First-principles data

| crystal | space group | method | result | experiment |
|---|---|---|---|---|
| Zn2Sr2SiN4 | #121 | DFT-r2SCAN | density 4.44 g/cm3; decomposition energy (negative if stable) 290 meV per atom; atomisation energy per atom 3.94 eV per atom | - |
| Ta2RhZn | P4/nmm | DFT-r2SCAN | density 13.91 g/cm3; decomposition energy (negative if stable) 35 meV per atom; atomisation energy per atom 6.06 eV per atom; DOS at the Fermi level 0.58 per eV per atom | - |
| ZrBe3 intermetallic | #166 | DFT-r2SCAN | density 4.14 g/cm3; decomposition energy (negative if stable) 54 meV per atom; atomisation energy per atom 4.45 eV per atom; DOS at the Fermi level 0.31 per eV per atom | - |
| theta-Al2O3 | - | r²SCAN+rVV10 | density 3.64 g/cm3; atomisation energy per atom 6.55 eV per atom | density = 3600 kg/m³ (θ, approximate value); Al2O3 (phase not stated): cohesive energy = 3076 kJ/mol, or 6.3761 eV per atom (298 K, standard enthalpy of atomisation) |
| CaGePN3 | Pna21 | DFT-r2SCAN | density 3.96 g/cm3; atomisation energy per atom 4.77 eV per atom | - |
| PdAs2S4 | #164 | r²SCAN+rVV10 | density 4.87 g/cm3; decomposition energy (negative if stable) 200 meV per atom; atomisation energy per atom 3.33 eV per atom; DOS at the Fermi level 0.38 per eV per atom | - |
| strontium nickel hafnium oxide (SrNiHf2O6) | #63 | r²SCAN+U | density 7.77 g/cm3; decomposition energy (negative if stable) 91 meV per atom | - |
| barium hafnium iridium oxide (Ba2HfIrO6) | #164 | DFT-r2SCAN | density 8.73 g/cm3; decomposition energy (negative if stable) 1 meV per atom; atomisation energy per atom 6.22 eV per atom; DOS at the Fermi level 0.24 per eV per atom | - |
| Mn2PdAu intermetallic | #139 | DFT-r2SCAN | density 11.00 g/cm3; decomposition energy (negative if stable) 18 meV per atom; atomisation energy per atom 3.92 eV per atom; DOS at the Fermi level 0.30 per eV per atom | - |
| iron scandium ruthenium oxide (FeScRuO5) | #26 | r²SCAN+U | density 5.37 g/cm3; decomposition energy (negative if stable) 114 meV per atom | - |
| Hg2Ag2GeO5 | #141 | r²SCAN+rVV10 | density 9.00 g/cm3; decomposition energy (negative if stable) 171 meV per atom; atomisation energy per atom 3.25 eV per atom; DOS at the Fermi level 0.12 per eV per atom | - |
| ZrNb3Mn8 intermetallic | #115 | DFT-r2SCAN | density 7.43 g/cm3; decomposition energy (negative if stable) 29 meV per atom; atomisation energy per atom 4.28 eV per atom; DOS at the Fermi level 0.78 per eV per atom | - |